Simulation summary

| crystal | symmetry | system | method | remark | isotropic hyperfine parameter a for ²⁷Al [MHz] | b(²⁷Al) = (A<sub>∥</sub> − A<sub>iso</sub>)/2 [MHz] |
|---|---|---|---|---|---|---|
| wurtzite AlN | P63mc | Li on Al's site next to Si on Al's site, charge 0, spin 1/2, about C1 symmetry, nucleus: Al with 4 N at 1.87 to 1.91 Å, 1.89 Å from the atom with the most spin, the lower in isotropic coupling's size of 2 such | PBEsol on HSE06 geometries | the isotropic part lacks core polarization | -19.3 | 0.64 |
| corundum (Al<sub>2</sub>O<sub>3</sub>) | - | nitrogen atom occupying an oxygen lattice site adjacent to an interstitial copper atom, charge -1, spin 1/2, about C1 symmetry, nucleus: Al with 5 O at 1.79 to 2.08 Å and 1 Cu at 2.12 Å, with the most spin | PBEsol on HSE06 geometries | this charge is never the stable one; the isotropic part lacks core polarization | 833 | 20.8 |